First-principles data

W at the Σ7 (321)[-111] symmetric tilt grain boundary in bcc Mo, one solute atom per 0.93 nm²; DFT-r2SCAN (remark: this method missed its lab check); lowest segregation energy, referenced to a substitutional site in bulk Mo (negative values favour segregation) 0.03 eV